First-principles data

- ordered Mg₀.₂₅Zn₀.₇₅S₀.₅Se₀.₅ (space group R3m), -0.5% strain applied along the [0001] axis: DFT (LDA) cell volume per atom 21 Å3/atom
- CSi₃ (space group C2/m): hybrid DFT (HSE06) DOS within ~0.2 eV of EF 0.069 states/eV per atom
- Bi₃GaSe₆ (space group R3m): GFN1-xTB (tight binding) second-order elastic constant C11 60.34 GPa, second-order elastic constant C12 61.60 GPa, second-order elastic constant C13 28.84 GPa, second-order elastic constant C33 50.17 GPa, second-order elastic constant C44 7.48 GPa
- In₂Au₃Sb₅ (space group R3m): DFT-PBEsol DOS within ~0.2 eV of EF 0.593 states/eV per atom
- Al₃PAs₂ (space group Imm2), biaxially strained by -3% in the (001) plane: DFT (r2SCAN) wavenumber of the lowest-lying optical phonon at the Brillouin zone centre (negative if imaginary) 97.98 1/cm, average κL at room temperature 58.29 W/mK, isotopically pure lattice thermal conductivity κ_pure at room temperature, averaged over x, y and z 58.29 W/mK
- LaCu₂Si₃ (space group P6/mmm): DFT-PBEsol wavenumber of the lowest-lying optical phonon at the Brillouin zone centre (negative if imaginary) 110.1 1/cm
- InAl₅P₃Sb₃ (space group P3m1): hybrid DFT (HSE06) E_form -0.4 eV atom⁻¹
- ordered MoSi₀.₅Ge₁.₅ (space group Amm2): PET-MAD-S 1.6 (machine-learned potential) cell volume per atom 15 Å3/atom